Computed values

PBE gives neutral hydrogen at an interstitial site (H_i) in Li2AgAlN2 (Pmn2_1, #31) (periodic cell with 24 atoms) a computed widest gap near the Fermi level of 0.619 eV and a computed gap between filled and empty levels of 0.000 eV.
LDA gives the (001) surface of TiGeSi (P2/c) (6.1 Å film) a density of states within about 0.2 eV of the Fermi level of 0.718 states/eV per atom.
PBE+D3(BJ) gives Mg2CdCl6 (P-31m, #162) a mean electronic relative permittivity of 3.104, a long-wavelength refractive index (mean over directions) of 1.762 and a birefringence (extraordinary less ordinary index) of -0.118.
PBEsol gives the (010) surface of W2Si3Ge (Amm2) (4.6 Å film) a surface energy of 2.29 J/m².
PBEsol gives CrFeAs2 (Pmc2_1, #26) a formation energy of -0.25 eV per atom.
PBEsol gives SnGeSe2 (P2_1/m, #11) (remark: doubtful: it includes the strain energy of another functional's geometry) a formation energy of -0.32 eV per atom.
r2SCAN+D3(BJ) predicts that Bi2InSbTe6 (Pm, #6) has a mean spacing of the layers of 10.32 Å.
PBEsol gives the ZrTiO4 (100) surface (C2/m, #12) (film thickness 18.2 Å) an ionization energy of 7.08 eV.
HSE06@PBE gives a (100)-cut slab of GaAl2As3 (~10 Å thick ({110} of the parent cubic lattice), outermost As replaced by Sb) a computed band gap of 0.95 eV.
PBE predicts that the FeNiB2 (100) surface (Pmn2_1, #31) (film thickness 4.6 Å) (remark: doubtful) has a work function of 5.06 eV.
LDA gives Cd2Zn3S3Se2 (R3m) a lowest optical phonon at the zone centre (negative if imaginary) of 31.38 cm⁻¹.
TPSS gives a nanosheet of Hf2Zr2Se5S3 an electron affinity of 5.14 eV.